Calculated properties

Task: estimate the r2SCAN result for cubic Ir$_{3}$Si$_{7}$(110) surface (Im$\bar{3}$m) (top layer IrSi, then Si, from the bulk band edges).
Answer: conduction band minimum below the vacuum level 4.39 eV

Task: estimate the r²SCAN+rVV10 result for tetragonal Ag$_{2}$MgGeTe$_{4}$(001) surface (I$\bar{4}$2m) (top layer a half-occupied layer of Ag, then 2 Te, from the bulk band edges).
Answer: conduction band minimum below the vacuum level 4.52 eV

Q: What does r²SCAN+rVV10 give for the (331) surface of antifluorite Rb2S (Fm-3m) (ending in Rb over S, from the bulk band edges)?
A: The conduction band minimum below the vacuum level is 1.20 eV.

Task: estimate the HSE06 result for monoclinic Ba$_{2}$GeP$_{2}$(001) surface (P2$_{1}$/c) (top layer Ge, then Ba, from the bulk band edges).
Answer: conduction band minimum below the vacuum level 2.31 eV

Task: estimate the HSE06 result for monoclinic BaSc$_{2}$Si$_{3}$O$_{10}$(130) surface (P2$_{1}$/m) (top layer O, then O and O, from the bulk band edges).
Answer: conduction band minimum below the vacuum level 1.55 eV

Task: estimate the r²SCAN+rVV10 result for olivine-type Ca$_{2}$SnS$_{4}$(010) surface (top layer a half-occupied layer of Ca, then S, from the bulk band edges).
Answer: conduction band minimum below the vacuum level 3.27 eV

Q: What does r2SCAN give for tetragonal Cu$_{2}$MgSiS$_{4}$(001) surface (I$\bar{4}$2m) (top layer a half-occupied layer of Cu, then 2 S, from the bulk band edges)?
A: The conduction band minimum below the vacuum level is 2.86 eV.

Q: What does r2SCAN give for a (110)-oriented orthorhombic Cd1 O4 S1 surface (Cmcm) (O termination above S and 2 O, from the bulk band edges)?
A: The conduction band minimum below the vacuum level is 6.10 eV.

Task: estimate the HSE06 result for the (001) surface of W11MoO36 (Pmmm) (ending in half a plane of O over O, W2O2, O, 2 O, WO, 2 O, O, W2O2, O, 2 O, WO, 2 O, O, W2O2, O, 2 O and WO, from the bulk band edges).
Answer: conduction band minimum below the vacuum level 6.83 eV

Q: What does r2SCAN give for monoclinic LaGaTiO$_{5}$(100) surface (C2/c) (top layer O, then O and LaGaTiO, from the bulk band edges)?
A: The conduction band minimum below the vacuum level is 3.22 eV.

Q: What does HSE06 give for triclinic Ag$_{3}$FeF$_{8}$(010) surface (P1) (top layer F, then F and 2 Ag, from the bulk band edges)?
A: The conduction band minimum below the vacuum level is 6.26 eV.

Q: What does r2SCAN give for the (201) facet of orthorhombic YOF (yttrium oxyfluoride) (Pnma) (top layer OF, then O, from the bulk band edges)?
A: The conduction band minimum below the vacuum level is 0.87 eV.